## KWO2N in Pma2
r2SCAN+rVV10 results
net moment: 0.0 μB/atom

## PbP in R3m
r2SCAN results
net moment: 0.0 μB/atom